When the band of the Si-O stretch of O bonded to La and Si (the higher in wavenumber of 2 such; one mode per cell) at the reacting site before the step La-O-H* + HfCl4 → La-O-HfCl3* + HCl (earlier: LaCp3 binds at O-H and loses Cp as CpH, then H2O replaces the grafted group's Cp with OH, releasing CpH (twice)) on low-cristobalite SiO2(101) (single-silanol coverage: 4.9 nm⁻²) (computational cell 1.6 nm² in area) is calculated with r²SCAN+rVV10 (remark: other bonds also changed, which the equation doesn't show), the mean length of the stretching bonds is 1.578 Å and the Cartesian force constant between the bond's two atoms (along the bond) is 33.5 eV/Å².
We ran rev-vdW-DF2 on the band of the symmetric Ru-C stretch of CH bonded to two C and Ru (one mode per cell) at the reacting site after the step O-H* + Ru(EtCp)2 → O-Ru(EtCp)* + EtCpH on hydroxylated α-Al2O3(0001) surface with 15.3 bridging OH groups per nm² (computational cell 1.4 nm² in area) (remark: the product may have lower forms) and found that its mean length of the stretching bonds is 2.114 Å.
We ran r²SCAN+rVV10 on the band of the C-H stretch of CH3 bonded to N (the lower in wavenumber of 2 such; 3 modes per cell) at the reacting site after the step Ti(NMe2)4 → Ti(NMe2)3* + NMe2* on bare Ir(111) (1.0 nm² cell) (remark: the product may have lower forms) and found that its mean length of the stretching bonds is 1.103 Å and its Cartesian force constant between the bond's two atoms (along the bond) is 26.5 eV/Å².
We ran r²SCAN+rVV10 on the band of the C-C stretch of CH bonded to two C and Ru (mixed with the bend of CH bonded to two C and Ru; the highest in wavenumber of 3 such; 2 modes per cell) at the reacting site before the step C5H5* → C5H4* + H* (earlier: Cp is adsorbed alone) on adsorbate-free Ru(0001) (computational cell 1.0 nm² in area) and found that its mean length of the stretching bonds is 1.454 Å, its Cartesian force constant between the bond's two atoms (along the bond) is 23.1 eV/Å² and its share of the named motion in the band is 61 %.
When the band of the O-H stretch of hydrogen-bonded OH bonded to two Hf (the lower in wavenumber of 2 such; one mode per cell) at the reacting site after the step O-H* + O-HfCl3* → (O)2HfCl2* + HCl (earlier: HfCl4 binds at O-H and loses Cl as HCl; one surface proton had also moved) on hydroxylated m-HfO2(001) with 7.6 bridging OH/nm² (computational cell 1.1 nm² in area) is calculated with rev-vdW-DF2 (remark: the product may have lower forms), the mean length of the stretching bonds is 1.015 Å.
We ran PBEsol on the band of the antisymmetric Si-C stretch of CH3 bonded to Si (mixed with the rock of CH3 bonded to Si; 2 modes per cell) at the reacting site after the step N-H* + SiMe3(NMe2) → N-SiMe3* + HNMe2 on GaN(10-10) with all Ga on-top sites singly occupied by NH2 and all N on-top sites by H (computational cell 1.0 nm² in area) (remark: another conformer than in r2SCAN+rVV10; the product may have lower forms) and found that its mean length of the stretching bonds is 1.879 Å.
We ran PBEsol on the band of the Si-Cl stretch of Cl bonded to Si (mixed with the skeletal bend at Si bonded to Cl, two O and Si; the lower in wavenumber of 2 such; one mode per cell) at the reacting site after the step O-H* + O-Si(SiCl3)Cl2* → (O)2Si(SiCl3)Cl* + HCl (earlier: Si2Cl6 binds at O-H and loses Cl as HCl; SiCl3 = trichlorosilyl) on a-InGaZnO4 (6.9 OH/nm²) (computational cell 1.2 nm² in area) (remark: one small patch, and a learned potential made the glass; another conformer than in r2SCAN+rVV10; the product may have lower forms) and found that its mean length of the stretching bonds is 2.092 Å.
When the band of the antisymmetric N-H stretch of hydrogen-bonded NH2 bonded to Si (6 modes per cell) at the reacting site before the step N-H* + HfCl4 → N-HfCl3* + HCl on NH2/NH-terminated β-Si3N4(10-10) (4.5 NH2 nm⁻², 4.5 NH nm⁻²) (computational cell 1.3 nm² in area) is calculated with PBEsol, the mean length of the stretching bonds is 1.027 Å.
When the band of the Si-H stretch of SiH bonded to three Si (4 modes per cell) beside the reacting site before the step SnCl4(g) → SnCl3* + Cl* (at two bonded surface atoms (bare Si and bare Si)) on Si(110) covered with hydrogen except at the reacting site (computational cell 1.3 nm² in area) is calculated with PBEsol, the mean length of the stretching bonds is 1.509 Å.
We ran PBEsol on the band of the In-O stretch of O bonded to Hf and three In (mixed with the In-O stretch of O bonded to Hf and two In; symmetric Hf-Cl stretch of Cl bonded to Hf; one mode per cell) at the reacting site after the step HfCl4 → HfCl3* + Cl* on clean bixbyite In2O3(111) (computational cell 1.8 nm² in area) (remark: the product may have lower forms) and found that its mean length of the stretching bonds is 2.245 Å.
When the band of the antisymmetric Mo-N stretch of NH bonded to three Mo (the lower in wavenumber of 2 such; one mode per cell) at the reacting site after the step NH2* → NH* + H* (earlier: NH2 is adsorbed alone) on bare Mo(110) (1.1 nm² cell) is calculated with r²SCAN+rVV10 (remark: the product may have lower forms), the mean length of the stretching bonds is 2.118 Å and the Cartesian force constant between the bond's two atoms (along the bond) is 7.0 eV/Å².
We ran r²SCAN+rVV10 on the band of the C-H stretch of CH3 bonded to N (the highest in wavenumber of 3 such; one mode per cell) at the reacting site after the step O-H* + Hf(NMe2)4 → O-Hf(NMe2)3* + HNMe2 on AlN(10-10) with all Al on-top sites singly occupied by OH and all N on-top sites by H (computational cell 0.9 nm² in area) (remark: the product may have lower forms) and found that its mean length of the stretching bonds is 1.094 Å.
We ran rev-vdW-DF2 on the band of the antisymmetric Al-N stretch of N bonded to two Al and two C (mixed with the skeletal bend at N bonded to two Al and two C; one mode per cell) at the reacting site before the step SiMe3* → SiMe2* + Me* (earlier: SiMe3(NMe2) dissociates at its bond to NMe2) on bare Al(111) (1.1 nm² cell) and found that its mean length of the stretching bonds is 2.046 Å.
When the band of the Mo-Cl stretch of Cl bonded to Mo (one mode per cell) at the reacting site after the step MoO2Cl2 → MoO2Cl* + Cl* on bare Cu(100) (1.0 nm² cell) is calculated with PBEsol (remark: the product may have lower forms), the mean length of the stretching bonds is 2.246 Å.
We ran r²SCAN+rVV10 on the band of the Mo-O stretch of O bonded to Mo and two Zr (one mode per cell) at the reacting site after the step MoO2Cl2 → MoO2Cl* + Cl* on bare monoclinic ZrO2(-111) (1.3 nm² cell) (remark: the product may have lower forms) and found that its mean length of the stretching bonds is 1.838 Å and its Cartesian force constant between the bond's two atoms (along the bond) is 22.2 eV/Å².